r2SCAN+rVV10 gives polar orthorhombic (Pca21) Hf0.5Zr0.5O2 with Ce on 6.25% of the cation sites ((001) film at -1% biaxial strain, one quasi-random Hf15Zr15Ce2O64 cell, uniform polarization reversal with the polar and spacer layers swapping roles) a volume per cation site (TS) of 33.55 Å³ and a calculated energy band gap (at the transition state) of 2.67 eV.

ωB97M(2)//PBE0-D3(BJ) gives the gas-phase reaction SiCl3(OtBu) → SiCl2(OtBu) + Cl a BDE at 298 K of 470.4 kJ mol⁻¹.